Calculated properties

r2SCAN+rVV10, without spin-orbit coupling, averaged at 300 K, over all directions run on chalcopyrite silver aluminum telluride finished: mean hole mass = 0.57 mₑ
r2SCAN, averaged at 300 K, over all directions run on Ga2GeSe (I-42d, No. 122) finished: mean hole mass = 0.52 mₑ
r2SCAN+rVV10, without spin-orbit coupling, averaged at 300 K, over all directions run on CuMgInTe3 (copper magnesium indium telluride) (C222_1, No. 20) finished: mean hole mass = 0.72 mₑ
r2SCAN+rVV10, without spin-orbit coupling, averaged at 300 K, over all directions run on KNd2CuS4 (potassium neodymium copper sulfide) (Cmcm, No. 63) finished: mean hole mass = 1.18 mₑ
r2SCAN, averaged at 300 K, over all directions run on MgZnS2 (magnesium zinc sulfide) (P-4m2, No. 115) finished: mean hole mass = 1.13 mₑ
r2SCAN+rVV10, without spin-orbit coupling, averaged at 300 K, over all directions run on ScAl(BO3)2 (R-3, No. 148) finished: mean hole mass = 2.04 mₑ
r2SCAN, averaged at 300 K, over all directions run on MgCdO2 (magnesium cadmium oxide) (R-3m, No. 166) finished: mean hole mass = 1.34 mₑ
r2SCAN+rVV10, without spin-orbit coupling, averaged at 300 K, over all directions run on CdZn2Te3 (Cc) finished: mean hole mass = 0.54 mₑ